formula; system; functional; remark; result
AlCl3/h-BN (freestanding monolayer); molecular adsorbate, areal density 0.74 nm⁻²; rev-vdW-DF2//r2SCAN+rVV10; not checked against measurements; adsorption energy per half Al2Cl6 molecule consumed, free Al2Cl6 as reference -0.08 eV
one H2 molecule on free-standing monolayer 1H-WS2 with two S vacancies, one in each face and as close as they can be; -; HSE06-D3(BJ) on r2SCAN+rVV10 geometries; "r2SCAN+rVV10 missed its lab check on the few such cases measured; the molecule can also react with the sheet"; adsorption energy at the physisorption minimum (negative for binding) -0.102 eV
unpassivated, adsorbate-free Si(001) surface, 2×1; reaction InCH3(g) → InCH3* (adsorption of a growth species), 2.36 nm² surface cell; RPBE//r2SCAN+rVV10; not checked against measurements; adsorption energy E_ads (negative if bound) -1.45 eV
AlCl3 on clean TaC(100); molecular adsorbate, areal density 0.78 nm⁻²; r2SCAN+rVV10; this method missed its lab check; adsorption energy per half Al2Cl6 molecule consumed, free Al2Cl6 as reference -2.26 eV
Si(ads) on the Ru (0001) facet; most favorable site, 1.7 Si atoms nm⁻²; r2SCAN+rVV10 on rescaled rev-vdW-DF2 geometries; the same calculation in rev-vdW-DF2 missed its lab check on pure metals; adsorption energy (Si taken from solid Si, negative if exothermic) -1.03 eV
AlCl3 adsorbed on amorphous Ta2O5 with 4.7 OH per nm²; coverage 0.79 per nm², intact; rev-vdW-DF2//r2SCAN+rVV10; "not checked against measurements; partly dissociated, with a bond stretched by over 18%; one small patch, and a learned potential made the glass; the surface is metastable, as it has a lower form"; adsorption energy per half Al2Cl6 molecule consumed, free Al2Cl6 as reference -1.65 eV
H-covered GaN(0001) surface with (2×2) periodicity and N adatoms; reaction AlCH3(g) → AlCH3* (adsorption of a growth species), 1.05 nm² surface cell; r2SCAN+rVV10; "not checked against measurements; a bond of the slab itself opens; includes a rearrangement of the surface"; adsorption energy E_ads (negative if bound) -3.39 eV
AlMe2Cl adsorbed on bare CoSi2(111), ending in a Si-Co-Si trilayer; coverage 0.91 per nm², intact; rev-vdW-DF2; "not checked against measurements; at best metastable, as a reacted form is lower in r2SCAN+rVV10"; adsorption energy relative to ½ [AlMe2Cl]2 -0.53 eV
AlMe3 adsorbed on bare α-quartz SiO2(0001), closed by siloxane bridges; molecular adsorbate, areal density 0.70 nm⁻²; ωB97M-V//r2SCAN+rVV10; not checked against measurements; Ead with ½ E(Al2Me6) as the gas-phase reference -0.13 eV
one HF molecule on free-standing monolayer 1H-MoS2 with one Mo vacancy; -; r2SCAN+rVV10; r2SCAN+rVV10 missed its lab check on the few such cases measured; adsorption energy at the physisorption minimum (negative for binding) -0.281 eV
P adsorbed on Al-terminated RuAl(100); most favorable site, 1.4 P atoms nm⁻²; BEEF-vdW on rescaled rev-vdW-DF2 geometries; the same calculation in rev-vdW-DF2 missed its lab check on pure metals; binding energy of P to the surface with respect to gaseous PH3 minus 3/2 H2 (negative when exothermic) -1.37 eV
Si(ads) on the Ir (100) facet; most favorable site, 1.7 Si atoms nm⁻²; BEEF-vdW on rescaled rev-vdW-DF2 geometries; "the same calculation in rev-vdW-DF2 missed its lab check on pure metals; the real surface reconstructs, unlike this one"; adsorption energy (Si taken from solid Si, negative if exothermic) -2.10 eV
single Ne atom on a freestanding 1H-MoS2 monolayer with one S vacancy in the top surface; -; HSE06-D3(BJ) on r2SCAN+rVV10 geometries; r2SCAN+rVV10 missed its lab check on the few such cases measured; adsorption energy (in its physisorption well on the upper side, negative if bound) -0.064 eV
atomic O on the Si-terminated C54-TiSi2(111) surface; axes a < b < c, 1.5 O atoms/nm², most stable site; RPBE on rescaled rev-vdW-DF2 geometries; "the same calculation in rev-vdW-DF2 missed its lab check on pure metals; the clean surface is partly reconstructed"; ΔE_O = E(O*) − E(*) − [E(H2O, gas) − E(H2, gas)] -0.82 eV
one H2 molecule on free-standing pristine monolayer InSe; -; RPBE-D3(0) on r2SCAN+rVV10 geometries; r2SCAN+rVV10 missed its lab check on the few such cases measured; "adsorption energy at the physisorption minimum (negative for binding) -0.046 eV; relative energy ΔE at the minimum within the pore (free-gas reference) 0.58 eV"
AlCl3 on fluorinated bixbyite In2O3(111) (10.1 F/nm²); molecular adsorbate, areal density 0.56 nm⁻²; RPBE-D3//r2SCAN+rVV10; "not checked against measurements; one of several forms of this termination; a bond of the surface opens"; adsorption energy per half Al2Cl6 molecule consumed, free Al2Cl6 as reference -1.60 eV